First-principles data

Crystal & Symmetry & Functional & Result \\
\hline
SbTeI & P3m1, trigonal & r2SCAN with spin-orbit coupling & Rashba parameter at the conduction band minimum (r2SCAN) 2.56 eV Å; uniaxial spin fraction at the CB edge (r2SCAN) 50 %; overall uniaxial spin fraction at the conduction band minimum in r²SCAN 50 %; r2SCAN VBM valley splitting 0.000 meV \\
MgGa2Te2Se2 & P1 & r2SCAN with spin-orbit coupling & Rashba parameter at the conduction band minimum (r2SCAN) 0.28 eV Å; uniaxial spin fraction at the CB edge (r2SCAN) 61 %; overall uniaxial spin fraction at the conduction band minimum in r²SCAN 61 %; r2SCAN VBM valley splitting 0.000 meV \\
Si$_5$H$_3$Cl & P3, trigonal & r2SCAN with spin-orbit coupling & Rashba parameter at the conduction band minimum (r2SCAN) 0.00 eV Å; r2SCAN VBM valley splitting 0.000 meV \\
BiSn$_2$K$_2$As & Pmc2$_1$, orthorhombic & r2SCAN with spin-orbit coupling & Rashba parameter at the conduction band minimum (r2SCAN) 2.20 eV Å; uniaxial spin fraction at the CB edge (r2SCAN) 83 %; overall uniaxial spin fraction at the conduction band minimum in r²SCAN 81 %; r2SCAN VBM valley splitting 0.000 meV \\
K2BaCdAs2 & Pmc21 & r2SCAN with spin-orbit coupling & Rashba parameter at the conduction band minimum (r2SCAN) 0.16 eV Å; uniaxial spin fraction at the CB edge (r2SCAN) 88 %; overall uniaxial spin fraction at the conduction band minimum in r²SCAN 87 %; r2SCAN VBM valley splitting 0.000 meV \\
Sn$_2$BO$_3$Cl & P321, trigonal & r2SCAN with spin-orbit coupling & Rashba parameter at the conduction band minimum (r2SCAN) 0.29 eV Å; uniaxial spin fraction at the CB edge (r2SCAN) 98 %; overall uniaxial spin fraction at the conduction band minimum in r²SCAN 97 %; r2SCAN VBM valley splitting 0.000 meV \\